Computed values

[LAK on r2SCAN geometries] a-In–Ga–Zn–O with cation ratio In:Ga:Zn = 5:1:3, O atom (bonded to 2 In and 2 Zn; 2.84 Å from the defect) at interstitial H (charge -1; as H on metal; nearest metals Zn at 1.7 Å, In at 1.9 Å, Zn at 2.6 Å, In at 3.2 Å and In at 3.3 Å) (remark: such values missed their lab check; a learned potential made the glass; usually not the lowest form at this charge; includes a lasting rearrangement of the glass): quadrupole coupling C_Q of ¹⁷O = 2.39 MHz
[LAK on r2SCAN geometries] amorphous Ga-Zn oxide (Ga:Zn = 2:1), O atom (bonded to 3 Ga; to 4 Ga without the defect; 2.71 Å from the defect) at an O vacancy holding two H (charge 0; as two H on metals; the missing O was bonded to 2 Ga and 1 Zn; nearest metals Ga at 2.0 Å, Zn at 2.0 Å, Ga at 2.3 Å, Ga at 3.2 Å and Ga at 3.2 Å) (remark: such values missed their lab check; a learned potential made the glass): quadrupole coupling C_Q of ¹⁷O = 3.84 MHz
[LAK on r2SCAN geometries] amorphous indium zinc oxide with an atomic In:Zn ratio of 2:1, O atom (bonded to 3 In and 1 Zn; 2.68 Å from the defect) at an O vacancy holding one H (charge -1; as H on metal; the missing O was bonded to 3 In; nearest metals In at 1.9 Å, In at 2.0 Å, In at 2.7 Å, Zn at 3.0 Å and Zn at 3.1 Å) (remark: such values missed their lab check; a learned potential made the glass; it may ionize in a larger cell; metals trap two of the electrons, and in HSE06 such forms are almost never as stable as charge +1): quadrupole coupling C_Q of ¹⁷O = 1.54 MHz
[r2SCAN] amorphous In-Ga oxide (In:Ga = 1:2), O atom (bonded to 1 In and 2 Ga; 2.61 Å from the defect) at an O vacancy holding one H (charge +1; as H on metal; the missing O was bonded to 1 In and 3 Ga; nearest metals Ga at 1.9 Å, Ga at 1.9 Å, Ga at 2.4 Å, In at 2.7 Å and Ga at 3.2 Å) (remark: such values missed their lab check; a learned potential made the glass): quadrupole coupling C_Q of ¹⁷O = 5.55 MHz, field-gradient asymmetry η = 0.47
[LAK on r2SCAN geometries] a-In–Ga–Zn–O with cation ratio In:Ga:Zn = 1:3:6, O atom (bonded to 2 In and 2 Zn; 2.40 Å from the defect) at an O vacancy holding one H (charge +1; as H on metal; the missing O was bonded to 1 Ga and 3 Zn; nearest metals Ga at 1.7 Å, Zn at 2.0 Å, Zn at 2.1 Å, Zn at 2.6 Å and Zn at 3.4 Å) (remark: such values missed their lab check; a learned potential made the glass): quadrupole coupling C_Q of ¹⁷O = 1.24 MHz
[HSE06 on r2SCAN geometries] a-In–Ga–Zn–O with cation ratio In:Ga:Zn = 1:2:1, O atom (bonded to 2 In, 1 Ga and 1 Zn; 2.75 Å from the defect) at an O vacancy holding one H (charge +1; as H on metal; the missing O was bonded to 1 In and 2 Zn; nearest metals Zn at 1.9 Å, In at 1.9 Å, Zn at 1.9 Å, Ga at 3.5 Å and Ga at 3.7 Å) (remark: such values missed their lab check; a learned potential made the glass; includes a lasting rearrangement of the glass): quadrupole coupling C_Q of ¹⁷O = -1.76 MHz
[HSE06 on r2SCAN geometries] amorphous gallium zinc oxide with an atomic Ga:Zn ratio of 1:5, O atom (bonded to 1 Ga and 3 Zn at 1.84 to 2.15 Å), quenched, defect-free, sample ID 4 (remark: such values missed their lab check; a learned potential made the glass): quadrupole coupling C_Q of ¹⁷O = -2.83 MHz
[HSE06 on r2SCAN geometries] amorphous In-Ga-Zn oxide (In:Ga:Zn = 1:1:4), O atom (bonded to 1 In and 3 Zn; 2.88 Å from the defect) at an O vacancy holding one H (charge -1; as H on metal; the missing O was bonded to 1 Ga and 2 Zn; nearest metals Zn at 1.4 Å, Ga at 1.8 Å, Zn at 2.0 Å, Zn at 3.4 Å and In at 3.6 Å) (remark: such values missed their lab check; a learned potential made the glass; it may ionize in a larger cell; metals trap two of the electrons, and in HSE06 such forms are almost never as stable as charge +1): quadrupole coupling C_Q of ¹⁷O = -2.62 MHz
[HSE06 on r2SCAN geometries] amorphous In-Zn oxide (In:Zn = 1:2), O atom (bonded to 3 Zn; to 1 In and 3 Zn without the defect; 1.61 Å from the defect) at interstitial H (charge +1; as a hydroxyl; nearest metals Zn at 2.2 Å, In at 2.5 Å, In at 2.7 Å, Zn at 2.8 Å and Zn at 2.9 Å) (remark: such values missed their lab check; a learned potential made the glass): quadrupole coupling C_Q of ¹⁷O = 2.77 MHz
[HSE06 on r2SCAN geometries] a-In–Ga–Zn–O with cation ratio In:Ga:Zn = 4:1:1, O atom (bonded to 4 In; 3.10 Å from the defect) at an O vacancy holding one H (charge -1; as H on metal; the missing O was bonded to 4 In; nearest metals In at 1.9 Å, In at 1.9 Å, In at 2.2 Å, In at 2.7 Å and In at 3.9 Å) (remark: such values missed their lab check; a learned potential made the glass; it may ionize in a larger cell; metals trap two of the electrons, and in HSE06 such forms are almost never as stable as charge +1): quadrupole coupling C_Q of ¹⁷O = -3.58 MHz
[LAK on r2SCAN geometries] amorphous In-Zn oxide (In:Zn = 1:3), O atom (bonded to 2 In and 2 Zn; 3.33 Å from the defect) at interstitial H (charge +1; as a hydroxyl; nearest metals Zn at 2.4 Å, Zn at 2.4 Å, Zn at 2.6 Å, Zn at 2.6 Å and In at 2.6 Å) (remark: such values missed their lab check; a learned potential made the glass): quadrupole coupling C_Q of ¹⁷O = 2.29 MHz
[r2SCAN] amorphous indium zinc oxide with an atomic In:Zn ratio of 5:1, O atom (bonded to 3 In; 3.78 Å from the defect) at interstitial H (charge +1; as a hydroxyl; nearest metals In at 2.4 Å, In at 2.6 Å, Zn at 2.8 Å, In at 2.8 Å and In at 2.8 Å) (remark: such values missed their lab check; a learned potential made the glass): quadrupole coupling C_Q of ¹⁷O = 5.31 MHz, field-gradient asymmetry η = 0.38
[HSE06 on r2SCAN geometries] amorphous In2O3, O atom (bonded to 3 In; to 4 In without the defect; 3.63 Å from the defect) at interstitial H (charge +1; as a hydroxyl; nearest metals In at 2.4 Å, In at 2.7 Å, In at 2.7 Å, In at 2.8 Å and In at 2.8 Å) (remark: such values missed their lab check; a learned potential made the glass): quadrupole coupling C_Q of ¹⁷O = 3.70 MHz
[r2SCAN] a-In–Ga–Zn–O with cation ratio In:Ga:Zn = 5:1:6, O atom (bonded to 1 In and 3 Zn; 2.73 Å from the defect) at two interstitial H from a split H2 (charge 0; as one H on metal and a hydroxyl; the metals nearest to either H are Zn at 1.7 Å, Zn at 1.8 Å, In at 2.7 Å, Zn at 2.7 Å and Zn at 2.7 Å) (remark: such values missed their lab check; a learned potential made the glass): quadrupole coupling C_Q of ¹⁷O = -2.56 MHz, field-gradient asymmetry η = 0.81
[HSE06 on r2SCAN geometries] amorphous indium gallium oxide with an atomic In:Ga ratio of 1:5, O atom (bonded to 1 In and 2 Ga; to 1 In and 3 Ga without the defect; 3.62 Å from the defect) at interstitial H (charge -1; as a hydroxyl; nearest metals Ga at 2.2 Å, In at 2.6 Å, Ga at 2.8 Å, Ga at 2.8 Å and Ga at 3.1 Å) (remark: such values missed their lab check; a learned potential made the glass; metals trap two of the electrons, and in HSE06 such forms are almost never as stable as charge +1; includes a lasting rearrangement of the glass): quadrupole coupling C_Q of ¹⁷O = 5.82 MHz
[r2SCAN] a-In–Ga–Zn–O with cation ratio In:Ga:Zn = 3:2:1, O atom (bonded to 3 In and 1 Ga; 2.88 Å from the defect) at an O vacancy holding two H (charge 0; as two H on metals; the missing O was bonded to 1 In and 2 Ga; nearest metals Ga at 2.1 Å, In at 2.1 Å, Ga at 2.4 Å, Ga at 3.2 Å and In at 3.7 Å) (remark: such values missed their lab check; a learned potential made the glass): quadrupole coupling C_Q of ¹⁷O = 1.94 MHz, field-gradient asymmetry η = 0.65